Calculated properties

## bare (100) face of Si0.5Ge0.5 reconstructed into a p(2×2) pattern of tilted dimers, one impact of a neutral 50 eV Ar atom, impact along the surface normal, aimed at 0.1 Å from the centre of the broadest gap between the top-lying atoms, b = 0.51 Å relative to Ge 2.9 Å below the top and b = 1.52 Å relative to Ge 4.3 Å below the top, slab at 0 K, depths from the host's highest atom, sign negative above it
r2SCAN molecular dynamics results
remark: one trajectory, not a mean
kinetic energy of the slab (at 0.8 fs): 0.00 eV
kinetic energy of the slab (at 5 fs): 0.00 eV
kinetic energy of the slab (at 9.2 fs): 0.00 eV
kinetic energy of the slab (at 13.4 fs): 0.00 eV
kinetic energy of the slab (at 17.7 fs): 0.04 eV
kinetic energy of the slab (at 22.2 fs): 0.32 eV

## Si(100)-(2×1), with one Br on each dimer atom, one impact of a neutral 50 eV Ar atom, incident at 75° from the normal, on a line that passes 1.18 Å from Br 2.1 Å above the top and 0.66 Å from Br 2.1 Å above the top, slab at 0 K, depths below the host's highest atom, negative above it
r2SCAN molecular dynamics results
remark: one trajectory, not a mean
kinetic energy of the slab (at 25.9 fs): 0.00 eV
kinetic energy of the slab (at 30.1 fs): 0.00 eV
kinetic energy of the slab (at 63.8 fs): 0.25 eV
kinetic energy of the slab (at 79.4 fs): 1.10 eV
kinetic energy of the slab (at 94.7 fs): 3.19 eV
kinetic energy of the slab (at 129.8 fs): 1.74 eV

## free monolayer of h-BN, one impact of a neutral 35 eV Ar atom, incident along the normal, aimed at a point 0.1 Å from the highest B atom, on a line that passes 0.10 Å from B at the top and 1.38 Å from N at the top, slab at 0 K, depths below the host's highest atom, negative above it
r2SCAN molecular dynamics results
remark: one trajectory, not a mean
kinetic energy of the slab (at 65.9 fs): 14.99 eV
kinetic energy of the slab (at 107.3 fs): 17.48 eV
kinetic energy of the slab (at 134.6 fs): 18.06 eV
kinetic energy of the slab (at 175.6 fs): 15.46 eV
kinetic energy of the slab (at 255.8 fs): 14.82 eV

## Cu(111) without adsorbates, one impact of a neutral 25 eV Cl atom, incident perpendicular to a 0 K slab, targeted 0.1 Å from the uppermost Cu atom, undeflected path passing 0.10 Å from a top Cu atom and 1.36 Å from one 2.1 Å below the top, depths positive below and negative above the uppermost host atom
r2SCAN molecular dynamics results
remark: one trajectory, not a mean
kinetic energy of the slab (at 46.8 fs): 16.79 eV
kinetic energy of the slab (at 64.2 fs): 11.40 eV
kinetic energy of the slab (at 82.7 fs): 12.59 eV
kinetic energy of the slab (at 103.6 fs): 9.04 eV
kinetic energy of the slab (at 126.9 fs): 7.25 eV
kinetic energy of the slab (at 169.7 fs): 6.15 eV

## β-Si3N4(0001) with 6.0 NH2 and 6.0 NH per nm², after adding 5.3 HCl per nm², one impact of a neutral 50 eV Ar atom, incident along the normal, aimed at a point 0.1 Å from the highest Si atom, on a line that passes 1.22 Å from H 4.1 Å above the top and 0.33 Å from H 3.1 Å above the top, slab at 0 K, depths below the host's highest atom, negative above it
r2SCAN molecular dynamics results
remark: the total energy wasn't well conserved; one trajectory, not a mean
kinetic energy of the slab (at 0.8 fs): 0.00 eV
kinetic energy of the slab (at 5 fs): 0.00 eV
kinetic energy of the slab (at 9.2 fs): 0.01 eV
kinetic energy of the slab (at 13.4 fs): 0.45 eV
kinetic energy of the slab (at 17.7 fs): 4.86 eV
kinetic energy of the slab (at 18.6 fs): 6.70 eV

## W(100) without adsorbates, one impact of a neutral 15 eV He atom, normally incident, aimed 1.18 Å from a top-layer W atom and 1.37 Å from one 1.5 Å deep, substrate temperature 0 K, depths relative to the highest substrate atom, negative above it
r2SCAN molecular dynamics results
remark: one trajectory, not a mean
kinetic energy of the slab (at 614.8 fs): 2.37 eV

## bare (100)-oriented TiN surface, one impact of a neutral 50 eV Ar atom, incident at 30° from the normal, on a line that passes 0.06 Å from N at the top and 1.98 Å from Ti 0.2 Å below the top, slab at 0 K, depths below the host's highest atom, negative above it
r2SCAN molecular dynamics results
remark: one trajectory, not a mean
kinetic energy of the slab (at 262.2 fs): 10.29 eV
kinetic energy of the slab (at 428.2 fs): 7.52 eV

## bare Ru(0001), one impact of a neutral 5 eV Cl atom, incident along the normal, aimed at a point 0.1 Å from the highest Ru atom, on a line that passes 0.10 Å from Ru at the top and 1.48 Å from Ru 2.0 Å below the top, slab at 0 K, depths below the host's highest atom, negative above it
r2SCAN molecular dynamics results
remark: one trajectory, not a mean
kinetic energy of the slab (at 1.3 fs): 0.00 eV
kinetic energy of the slab (at 11.4 fs): 0.01 eV
kinetic energy of the slab (at 20.8 fs): 0.02 eV
kinetic energy of the slab (at 32.2 fs): 1.67 eV
kinetic energy of the slab (at 38.4 fs): 4.55 eV
kinetic energy of the slab (at 55.9 fs): 2.01 eV